Q: What does DFT (r2SCAN) give for LaZr5 in P-6m2?
A: The spectral extent of optical hyperbolicity is 0.00 eV and the average imaginary part of the interband relative permittivity (800–2500 nm) is 60.